DFT results

Task: estimate the HSE06 on r²SCAN+rVV10 geometries result for P42/nmc-phase HfO2 whose cation sites are 3.12% Cd and whose O sites are 1.56% vacant, the vacancies compensating the dopant (stress-free, one quasi-random Hf31CdO63 cell) (remark: not checked against measurements).
Answer: computed band gap (counting any defect levels) 5.27 eV